Computed values

We ran LAK on r2SCAN geometries on an In atom (neighbours O at 2.09, 2.11, 2.12, 2.25 and 2.28 Å; nearest metal Zn at 3.06 Å; 4.1 Å from the defect) at an O vacancy holding one H (charge 0; as H on metal; the missing O was bonded to 1 In, 1 Ga and 2 Zn; nearest metals Ga at 2.0 Å, Zn at 2.2 Å, In at 2.3 Å, Zn at 2.4 Å and In at 3.5 Å) in amorphous InGaZnO₄ (remark: a learned potential made the glass; it may ionize in a larger cell; this form is never the stable one in HSE06) and found that its s-channel spin population in the atom's projector augmented-wave sphere is 0.006 electrons, its np↑ − np↓ within the atomic PAW sphere is 0.003 electrons and its d-orbital spin population in the atom's PAW sphere is 0.001 electrons.

When an O atom (neighbours In at 2.06 Å (which has 6 O), In at 2.10 Å (5 O), In at 2.31 Å (6 O); 3.85 Å from the defect) at an O vacancy holding one H (charge 0; as H on metal; the missing O was bonded to 1 In and 2 Ga; nearest metals Ga at 1.8 Å, Ga at 1.9 Å, In at 2.5 Å, In at 3.3 Å and Ga at 3.4 Å) in a-InGaO (In:Ga = 1:2) is calculated with r²SCAN (remark: a learned potential made the glass; this form is never the stable one in HSE06), the s-channel spin population in the atom's projector augmented-wave sphere is 0.005 electrons and the np↑ − np↓ within the atomic PAW sphere is 0.055 electrons.

We ran r²SCAN on an H atom (neighbours Zn at 1.65 Å (which has 4 O), In at 1.85 Å (4 O); nearest O at 2.57 and 2.69 Å) at an O vacancy with one H 2.4 Å away (charge 0; as H on metal; the missing O was bonded to 2 In and 1 Zn; the metals nearest to the vacant site are In at 1.8 Å, Zn at 1.8 Å, In at 2.4 Å, In at 3.1 Å and Zn at 3.7 Å) in a-InZnO (In:Zn = 1:2) (remark: a learned potential made the glass; this form is never the stable one in HSE06) and found that its s-channel spin population in the atom's projector augmented-wave sphere is 0.006 electrons.

We ran r²SCAN on a Ga atom (neighbours O at 1.94, 1.94, 2.00 and 2.09 Å; nearest metal Zn at 2.90 Å; 1.97 Å from the defect) with the most spin in its sphere at an O vacancy with two H 2.4 and 2.7 Å away (charge +1; as H2; the missing O was bonded to 1 In, 1 Ga and 1 Zn; the metals nearest to the vacant site are Ga at 2.0 Å, Zn at 2.0 Å, In at 2.9 Å, Ga at 3.1 Å and Ga at 3.2 Å) in amorphous InGaZnO_x (In/Ga/Zn molar ratio 1/2/1) (remark: a learned potential made the glass; this form is never the stable one in HSE06) and found that its s-channel spin population in the atom's projector augmented-wave sphere is 0.106 electrons, its np↑ − np↓ within the atomic PAW sphere is 0.108 electrons and its d-orbital spin population in the atom's PAW sphere is 0.007 electrons.

When an In atom (neighbours O at 2.17, 2.18, 2.19, 2.21 and 2.31 Å; nearest metal Ga at 2.91 Å; 2.02 Å from the defect) at an O vacancy holding one H (charge 0; as H on metal; the missing O was bonded to 1 In, 1 Ga and 2 Zn; nearest metals Ga at 1.6 Å, In at 2.0 Å, Zn at 2.6 Å, Zn at 2.7 Å and Zn at 2.7 Å) in amorphous InGaZnO_x (In/Ga/Zn molar ratio 5/1/6) is calculated with r²SCAN (remark: a learned potential made the glass; it may ionize in a larger cell; this form is never the stable one in HSE06), the s-channel spin population in the atom's projector augmented-wave sphere is 0.054 electrons, the np↑ − np↓ within the atomic PAW sphere is 0.042 electrons and the d-orbital spin population in the atom's PAW sphere is 0.011 electrons.

We ran LAK on r2SCAN geometries on an O atom (neighbours Zn at 1.98 Å (which has 4 O), Zn at 2.02 Å (4 O), Zn at 2.02 Å (4 O), In at 2.13 Å (4 O); 4.78 Å from the defect) at an O vacancy holding one H (charge 0; as H on metal; the missing O was bonded to 1 In and 3 Zn; nearest metals Zn at 1.9 Å, Zn at 2.2 Å, Zn at 2.2 Å, In at 2.7 Å and Zn at 3.1 Å) in a-InZnO (In:Zn = 1:5) (remark: a learned potential made the glass; it may ionize in a larger cell; this form is never the stable one in HSE06) and found that its s-channel spin population in the atom's projector augmented-wave sphere is 0.004 electrons and its np↑ − np↓ within the atomic PAW sphere is 0.048 electrons.

We ran r²SCAN on a Ga atom (neighbours O at 1.88, 1.90 and 1.98 Å; H at 2.16 Å; nearest metal Ga at 2.64 Å; 1.57 Å from the defect) at an O vacancy with one H 2.2 Å away (charge 0; as H on metal; the missing O was bonded to 3 Ga; the metals nearest to the vacant site are Ga at 1.6 Å, Ga at 1.7 Å, Ga at 2.4 Å, Ga at 3.7 Å and Ga at 3.7 Å) in amorphous In-Ga-Zn oxide (In:Ga:Zn = 1:4:1) (remark: a learned potential made the glass; this form is never the stable one in HSE06) and found that its s-channel spin population in the atom's projector augmented-wave sphere is 0.083 electrons, its np↑ − np↓ within the atomic PAW sphere is 0.068 electrons and its d-orbital spin population in the atom's PAW sphere is 0.007 electrons.

When an H atom (no metal; nearest O at 2.08 and 2.44 Å) with the most spin in its sphere at interstitial H (charge 0; as unbonded H; nearest metals Zn at 2.4 Å, Ga at 2.6 Å, Ga at 2.7 Å, Ga at 2.7 Å and Ga at 2.8 Å) in amorphous Ga-Zn oxide (Ga:Zn = 5:1) is calculated with LAK on r2SCAN geometries (remark: a learned potential made the glass; this form is never the stable one in HSE06), the s-channel spin population in the atom's projector augmented-wave sphere is 0.331 electrons.